Q: What does r2SCAN+rVV10 give for zinc blende ZnO with Si on 4.17% of the cation sites and compensating vacancies on 4.17% of the cation sites (stress-free, one quasi-random Zn44Si2O48 cell)?
A: The Si effective coordination number is 3.9, the mean bond length around Si is 1.646 Å, the Zn effective coordination number is 3.9, the mean bond length around Zn is 1.961 Å, the O effective coordination number is 3.6 and the mean bond length around O is 1.925 Å.

Task: estimate the BEEF-vdW on rev-vdW-DF2 geometries result for an ordered monolayer of the phosphonic acid C7H9O3P (R-PO(OH)2 → RPO3H* + H*, R = benzyl, H* on a surface anion) on clean (-111) surface of monoclinic HfO2 (surface density 2.29 molecules per nm², 1 in each cell) (remark: this kind of calculation missed its lab check; such changes were mostly too negative; protons moved, so the layer isn't quite the equation's product).
Answer: change in work function after coating, taken as the vacuum-level step with band bending neglected -0.82 eV

Q: What does r2SCAN give for Cl hopping between interstitial positions in NbAl3 (niobium trialuminide) (I4/mmm) (highest-energy transition state of 3D migration, Cl with 3 Al and 2 Nb neighbors, host Al off-site)?
A: The QTAIM atomic charge q(Cl) is -1.37 e and the Bader atomic volume of chlorine is 17.2 Å³.

Q: What does ωB97M-V//ωB97X-D3(BJ) give for the gas-phase ligand exchange CuCl + GeH4 → CuH + GeH3Cl?
A: The Eckart tunnelling correction κ for the highest-energy TS at 100 °C is 1, the Eckart tunnelling correction κ for the highest-energy TS at 200 °C is 1, the Eckart tunnelling correction κ for the highest-energy TS at 300 °C is 1 and the Eckart tunnelling correction κ for the highest-energy TS at 400 °C is 1.

Task: estimate the ωB97M-V//r2SCAN+rVV10 result for the reaction O-SbCl2* + H → O-SbCl* + HCl (ligand's removal by a hydrogen atom; following O-H* + SbCl3 → O-SbCl2* + HCl; the grafted Sb is bonded to one O of the surface) on SiO2(101) surface (α-cristobalite) bearing 4.9 OH/nm² as single silanols (1.63 nm² surface cell) (remark: not checked against measurements).
Answer: energy of adsorption before reaction, with negative values for bound states 0.04 eV, energy of reaction between isolated reactants and isolated products -0.75 eV, best-site reaction energy including product desorption, from separated reactants to separated products (best of the sites found) -0.90 eV, energy of reaction from isolated reactants to adsorbed products, before any product desorbs -1.12 eV and E_des of the gaseous product 0.36 eV

Q: What does r2SCAN+rVV10 give for NaTaO3 in its perovskite form ((110) film at +2% biaxial strain, space group Pna21) (remark: not checked against measurements)?
A: The effective coordination number (ECoN) of Ta is 6, the maximum tantalum offset with respect to its site in the ideal structure is 0.05 Å and the maximum oxygen offset with respect to its site in the ideal structure is 0.42 Å.

Task: estimate the G0W0@r2SCAN + r2SCAN+rVV10 relaxation energies result for Pt_{i} in wurtzite cadmium selenide (P6_3mc) (remark: a lower state may be missing; spin-orbit coupling matters here, and is left out; less sure for a partly filled d or f shell; a charge may not be stable; not converged with the cell's size; not checked against measurements).
Answer: (2+/+) charge transition level above the VBM 0.46 eV

Q: What does ωB97M-V//r2SCAN+rVV10 give for the reaction N-WCl4* + N2H4 → N-WCl3(NHNH2)* + HCl (co-reactant's ligand exchange; following N-H* + WCl5 → N-WCl4* + HCl; the grafted W is bonded to one N of the surface; one surface proton has also moved) on β-Si3N4(0001) bearing 6.0 NH2 groups and 6.0 NH groups per nm² (1.50 nm² surface cell) (remark: r2SCAN+rVV10 missed its lab check on barriers; a lower path may exist)?
A: The activation energy from the adsorbed state is 1.26 eV, the ΔE_TS with reactants at infinite separation as reference is 0.17 eV, the reverse activation energy from an intermediate is 0.93 eV and the overall reaction barrier, maximum energy rise from any state to a subsequent state, including product desorption is 1.65 eV.

Task: estimate the HSE06 on r2SCAN geometries result for an O atom (bonded to 4 Zn; 3.28 Å from the defect) at an O vacancy holding two H (charge +2; as one H on metal and a hydroxyl; the missing O was bonded to 1 In and 3 Zn; nearest metals In at 1.9 Å, Zn at 2.2 Å, Zn at 2.2 Å, Zn at 2.3 Å and In at 3.3 Å) in amorphous ternary oxide containing indium and zinc in a mole ratio of 1 to 3 (remark: such values missed their lab check; a learned potential made the glass).
Answer: ¹⁷O quadrupolar coupling constant C_Q 1.37 MHz

Q: What does LAK on r2SCAN geometries give for Ge-substituted cubic BN (F-43m) ([Ge] = 2.7×10²¹ cm⁻³, 3.12% of N sites) (periodically repeated neutral impurity with 3m point symmetry, at the pure host's r2SCAN lattice constants, SOC not included) (remark: not checked against measurements; another form is close in energy, and other methods may prefer it)?
A: The doping-induced energy shift of the lowest VBM sublevel, majority spin is -0.477 eV, the spectral weight (SW) of the lowest-energy majority-spin level arising from VBM splitting is 22 %, the shift due to doping of the second-lowest majority-spin level arising from the splitting of the valence band maximum (VBM) is -0.424 eV, the majority-spin spectral weight of the second-lowest VBM sublevel is 49 %, the ΔE of the third-lowest VBM-derived level on doping, majority spin is 1.607 eV and the spectral weight of the third-lowest VBM-derived level (majority spin) is 10 %.

Task: estimate the RPBE ΔSCF on r2SCAN+rVV10 geometries result for a C atom (in C5MoO5; bonded to O and Mo, and to Cu of the surface; one of 4 alike) of reacted Mo(CO)6 (split into C5MoO5 (on Cu) and CO (on Cu)) on adsorbate-free Cu(100) (surface coverage 0.99 nm⁻²) (remark: not checked against measurements; other products may be lower).
Answer: C 1s core-level shift (work function of the adsorbate-free surface added) with respect to C bound to O and Mo in gaseous molybdenum hexacarbonyl -2.85 eV

Task: estimate the r2SCAN+rVV10//rev-vdW-DF2 result for loss of I from SiH2I2* giving SiH2I* + I* on Si-terminated MnP-type RhSi(011), axes b < a < c, pre-dosed with 12.6 Si per nm² (surface cell area 1.58 nm²) (remark: the same calculation in rev-vdW-DF2 missed its lab check on clean surfaces' barriers; the search may have missed a lower arrangement of the layer; it binds differently on the clean surface).
Answer: change in transition-state energy from the clean surface, with both energies relative to the gas -0.11 eV

Q: What does PBEsol on r2SCAN geometries give for Ir_{Au} in AuAl2 (purple plague) (Fm-3m) (chemical potentials bounded by the elemental phases or spontaneous vacancy formation, competing compounds not considered) (remark: not checked against measurements)?
A: The Ir impurity formation energy in the Au-rich limit, referenced to bulk Ir is -0.89 eV and the Ir impurity formation energy in the Al-rich limit, referenced to bulk Ir is -2.25 eV.

Q: What does r2SCAN give for the Ge_{Ga}-C_{O} associate in beta-gallium(III) oxide (charge 0, at a 3-fold site of O and a 4-fold site of Ga, C1 symmetry, local vibrational mode: the highest of 2, mainly a stretch of Ge-C) (remark: its lab check passed, but had no case like this)?
A: The ω_harm is 907 cm-1 and the harmonic frequency with ¹³C substituted for ¹²C at the defect C atom is 875 cm-1.

Task: estimate the HSE06 result for Si on S's site in free-standing monolayer 1T-ZrS2 (remark: depends on the cell's size; such values missed their lab check).
Answer: (+/0) charge transition level above the VBM 1.68 eV, (+/0) charge transition level below the CBM 0.38 eV and (+1/0) transition level referenced to vacuum -5.43 eV

Q: What does PBEsol give for the SnS-type PbS monolayer (nonpolar reference, at the polar phase's lattice) (remark: not checked against measurements; it has no polar well)?
A: The total energy minus that of the polar form is 0.00 meV per 4-atom cell.

Task: estimate the r2SCAN result for one N atom replacing one O atom in amorphous In-Ga oxide (In:Ga atomic ratio 1:5) (O site originally coordinated by three Ga at 1.84, 1.91 and 1.95 Å, Fermi level at the CBM, relative to ½N2 and ½O2) (remark: a learned potential made the glass; not checked against measurements, and a related check on crystals missed; a single hole may be bound too weakly; one site in one model).
Answer: E^f (q = 0) 4.41 eV

Task: estimate the HSE06 on r2SCAN geometries result for an O atom (bonded to 1 In, 1 Ga and 2 Zn at 1.88 to 2.27 Å) in amorphous oxide with a metal composition of In:Ga:Zn = 2:1:2 (quenched structure 5, no defects) (remark: such values missed their lab check; a learned potential made the glass; the sign means little, as η is near 1).
Answer: ¹⁷O quadrupolar coupling constant C_Q -2.67 MHz

Q: What does DD-PBE0 on HSE06 geometries give for Ca_{Sn} in rutile tin dioxide (charge +1, spin 3/2, about Cs symmetry, nucleus: O with 2 Sn at 2.13 to 2.14 Å and 1 Ca at 2.32 Å, with the most spin, mean of 3 alike) (remark: the ground state is unsure)?
A: The ¹⁷O isotropic hyperfine coupling constant is -15.9 MHz, the ¹⁷O dipolar hyperfine coupling T (A∥ = a_iso + 2T) is -43.3 MHz, the oxygen-17 quadrupole coupling constant (QCC) is -14.0 MHz and the Voronoi spin population of the atom is 0.883 electrons.

Q: What does r2SCAN ΔSCF give for an O atom (of a hydroxyl; neighbours Ga at 2.02 Å (which has 5 O), In at 2.14 Å (4 O), In at 2.48 Å (6 O); H at 0.977 Å; 0.98 Å from the defect) at interstitial H (charge -1; as a hydroxyl; nearest metals Ga at 2.5 Å, In at 2.5 Å, In at 2.9 Å, In at 2.9 Å and Ga at 2.9 Å) in amorphous In-Ga oxide (In:Ga = 2:1) (remark: a learned potential made the glass; metals trap two of the electrons, and in HSE06 such forms are almost never as stable as charge +1; includes a lasting rearrangement of the glass; without the cell's charged background, about 0.2 eV higher per unit of positive charge)?
A: The O 1s core-level binding energy shift relative to the O average in the defect-free film is 1.65 eV.

Q: What does r2SCAN ΔSCF on r2SCAN+rVV10 geometries give for a surface Y atom (bonded to 5 O, and to F of the adsorbate; 1.5 Å below the adsorbate-free surface's top heavy atom) beside reacted hexafluoroacetylacetone (enol) (split into C5HF6O2 (on Y) and H (on O)) on fluorinated bixbyite Y2O3(111) at a bridging F coverage of 3.1 nm⁻² (surface coverage 0.52 nm⁻²) (remark: its lab check passed, but had no case like this; other products may be lower; less sure for a transition metal in a compound)?
A: The Y 3d5/2 chemical shift referenced to the substrate's own Y 3d5/2 line is 0.43 eV, the initial-state Y 3d5/2 chemical shift referenced to the substrate signal is 0.42 eV and the screening component of the substrate-referenced yttrium 3d5/2 binding-energy shift is 0.01 eV.

Q: What does r2SCAN+rVV10 give for the reaction PH3(g) → PH2* + H* (dissociative adsorption; PH2 goes to the Al atom and H to the N atom) at two bonded surface atoms (bare Al and bare N) on adsorbate-free AlN(10-10) (1.23 nm² supercell)?
A: The outward dipole change Δμ per cell (TS − initial surface) is 0.17 e Å and the change in the supercell's outward dipole moment upon forming the adsorbed products from the surface before the step is 0.17 e Å.

Q: What does r2SCAN give for the Si_2O≡Si• dangling bond with added SH, near the Al2O3/Si(001) interface (d = 0.6 Å into Si, interface 2: lower Si(001)/Al2O3) (remark: one site in one model; shallow levels aren't counted; a lower structure may be missing; the passivant also bonds to other atoms)?
A: The q for all E_F within the Si band gap is 0.00 e.

Task: estimate the PBEsol result for (Li, Al) co-doped layered hexagonal ZnO with 8.33% Li and 8.33% Al on the cation sites, layers held flat (fully relaxed Zn40Li4Al4O48 supercell, one special quasi-random structure) (remark: not checked against measurements).
Answer: energy difference from the wurtzite phase, E − E_wurtzite 76.6 meV per formula unit